hybrid DFT (HSE06) predicts that an iron atom occupying a gallium lattice site complexed with a sulfur atom occupying a nitrogen lattice site (Fe_Ga–S_N) in gallium nitride (charge +1, spin 5/2, about C3v symmetry, nucleus: Ga with 4 N at 1.93 to 1.96 Å, 2.92 Å from the atom with the most spin, mean of 3 alike) (remark: the sign means little, as η is near 1) has a nuclear quadrupole coupling constant (NQCC) of gallium-69 of -10.1 MHz and a η_EFG of 0.90.